Sr2SiGeN4 [I-4] was studied in r2SCAN+D3(BJ), where its atomic volume equals 13.5 Å3/atom.

Within HISS+SOC, ordered Sc2S2Te0.5Se0.5 [#12] is found to have an atomic volume of 23.9 Å3/atom.

AlHfN4W2 [#156] (lattice fixed to that of NbW2AlN4) was studied in DFT (r2SCAN), where its density of states within about 0.2 eV of the Fermi energy equals 0.541 states/eV per atom.

Within DFT (r2SCAN), B19 IrMo [#51] ([001] axis strained by -3%, remaining dimensions unchanged) is found to have an average nearest-neighbor distance ⟨d_NN⟩ of 2.703 Å, a shortest bond length from Ir to its first coordination sphere of 2.703 Å and a longest Ir bond length in the first coordination shell of 2.758 Å.

Ca4ClSbTe2 [#139] was studied in DFT (r2SCAN), where its directionally averaged hole effective mass (harmonic mean) equals 0.605 m_e.

GaMgSc2 [#225] was studied in hybrid DFT (HSE06), where its theoretical VBM–CBM gap equals 0.00 eV.

Within DFT (r2SCAN), IrV5 [#65] is found to have an a-axis lattice constant of 4.297 Å, a lattice parameter b of 12.52 Å, a c of 2.955 Å, a crystal density of 9.342 g cm⁻³ and an average nearest-neighbor distance ⟨d_NN⟩ of 2.540 Å.

wurtzite BeS [#186] (+2% isotropic strain within the (0001) plane) was studied in DFT-PBEsol, where its strain energy E_s equals 7.836 meV/atom and its ⟨σ_∥⟩ (tension positive) equals 4.347 GPa.

ordered In2STe1.5Se0.5 [#1] (-2% isotropic strain within the (010) plane) was studied in DFT-PBEsol (remark: without LO-TO splitting), where its highest optical phonon frequency at Γ equals 325 cm^-1.

Within DFT (LDA), Ba2Li2S5Zr [#12] (remark: doubtful: it includes the strain energy of another functional's geometry) is found to have an E_form of -1.88 eV atom⁻¹.

Within MN12-SX, AgAsO4Sr [#63] (lattice fixed to that of CaAgAsO4) is found to have a theoretical VBM–CBM gap of 3.08 eV.

AsCuIn2Te2 [#119] was studied in BEEF-vdW, where its E_form equals -0.25 eV atom⁻¹.